DFT results

Crystal, Method, Remark, Result
single Mo atom adsorbed on a pseudomorphic Au bilayer on Ru(0001), RPBE, not checked against measurements; the added element's arrangement is assumed, hopping diffusion barrier in the easiest direction 0.759 eV
single ruthenium adatom on Ta(110) whose surface layer is a quarter Sb, RPBE, not checked against measurements; probably depends on the cell's size; the added element's arrangement is assumed, hopping diffusion barrier in the easiest direction 1.012 eV; barrier for exchange with a surface atom 0.438 eV
single Cu atom adsorbed on a pseudomorphic Rh bilayer on Ir(111), r2SCAN+rVV10, not checked against measurements; the program warned about an electronic state; the slab's magnetism may be an artefact; the added element's arrangement is assumed, hopping diffusion barrier in the easiest direction 0.125 eV
isolated Cu adatom on Cu(100) with 0.25 ML of Ga substituted into the surface layer, r2SCAN+rVV10, not checked against measurements; the added element's arrangement is assumed, hopping diffusion barrier in the easiest direction 0.602 eV; barrier for exchange with a surface atom 0.568 eV
a single Ru adatom on monolayer MoS2 under 1.5% of biaxial tension, HSE06//r2SCAN+rVV10, the same calculation in r2SCAN+rVV10 missed its lab check on barriers, hopping diffusion barrier in the easiest direction 0.810 eV
a single Ti adatom on Al(111), DFT (PBEsol), the same calculation in r2SCAN+rVV10 missed its lab check on barriers, hopping diffusion barrier in the easiest direction 0.140 eV
Ru monomer on Rh(100), DFT (PBEsol), the same calculation in r2SCAN+rVV10 missed its lab check on barriers; functionals disagree on its spin, hopping diffusion barrier in the easiest direction 1.097 eV; barrier for exchange with a surface atom 1.091 eV
one adsorbed O atom on the bare (100) surface of TiN, RPBE, the same calculation in r2SCAN+rVV10 missed its lab check on barriers; the program warned about an electronic state, hopping diffusion barrier in the easiest direction 1.073 eV
a single Mo adatom on Mo(110) with W in a quarter of its top layer, RPBE, not checked against measurements; the added element's arrangement is assumed, hopping diffusion barrier in the easiest direction 0.624 eV
"single Au adatom on bare α-quartz SiO2(0001), closed by siloxane bridges", rev-vdW-DF2, the same calculation in r2SCAN+rVV10 missed its lab check on barriers, hopping diffusion barrier in the easiest direction 0.029 eV; hopping diffusion barrier in the second easiest direction 0.032 eV
a single W adatom on bare InP(110), HSE06//r2SCAN+rVV10, "the same calculation in r2SCAN+rVV10 missed its lab check on barriers; the adatom is metastable, as it's lower once it enters or rearranges the surface; it may sink or react before it hops; it lies within the top layers, so is no ordinary adatom; the program warned about an electronic state; assumes that the spin changes freely along the path", hopping diffusion barrier in the easiest direction 0.871 eV
single Cu adatom on a single pseudomorphic layer of Mo on W(110), r2SCAN+rVV10, not checked against measurements; the added element's arrangement is assumed, hopping diffusion barrier in the easiest direction 0.255 eV
one adsorbed Rh atom on the bare (110) surface of GaAs, r2SCAN+rVV10, "this method missed its lab check on barriers; it lies within the top layers, so is no ordinary adatom", hopping diffusion barrier in the easiest direction 0.851 eV; hopping diffusion barrier in the second easiest direction 1.818 eV
single W adatom on monolayer h-BN, HSE06//r2SCAN+rVV10, the same calculation in r2SCAN+rVV10 missed its lab check on barriers, hopping diffusion barrier in the easiest direction 0.005 eV
adsorbed W monomer on ML 1T-HfS2, r2SCAN+rVV10, this method missed its lab check on barriers, hopping diffusion barrier in the easiest direction 1.186 eV
single C atom adsorbed on the pristine β-Mo2N(001) surface, r2SCAN+rVV10, this method missed its lab check on barriers; the slab's magnetism may be an artefact, hopping diffusion barrier in the easiest direction 2.525 eV